At the level of a mean-field microkinetic model on RPBE//rev-vdW-DF2 (worse than guessing on published processes), thermal ALD of NiAl on Al-terminated NiAl(100) from Ni(EtCp)2, then AlH3(N(CH3)3) (doses: 10 Pa for 2 s then 100 Pa for 10 s, with 5 s purges) (remark: this model missed its lab check; the model has no sink for the precursor's carbon, so any that stays limits growth; the cycles deposit an excess of the co-reactant's metal; the co-reactant alone keeps depositing its own metal) shows a net Al deposition per ALD cycle at 100 °C of 830 atoms/nm², a net Ni deposition per ALD cycle at 100 °C of 0.12 atoms/nm², a net Al deposition per ALD cycle at 400 °C of 3.7e+06 atoms/nm² and a net Ni deposition per ALD cycle at 400 °C of 0.015 atoms/nm². At the level of a mean-field microkinetic model on rev-vdW-DF2 (worse than guessing on published processes), thermal ALD of CuAl on Al/Cu-terminated η2-CuAl(001) (axes b < c < a) from Cu(P(CH3)3)(acac), then Al(CH3)2Cl, then H2 (doses: 10 Pa for 2 s then 100 Pa for 10 s then 100 Pa for 10 s, with 5 s purges, acac: acetylacetonate) (remark: this model missed its lab check; growth from the precursor alone may be false; the model has no sink for the precursor's carbon, so any that stays limits growth; saturation is unsure, as dense layers rebuild the surface; no growth of CuAl, with solid Al2O3 favoured; that may be false, as this functional puts deposition too far uphill; not yet steady) shows a net Al deposition per ALD cycle at 300 °C of 0.014 atoms/nm² and a net Cu deposition per ALD cycle at 300 °C of 0.016 atoms/nm².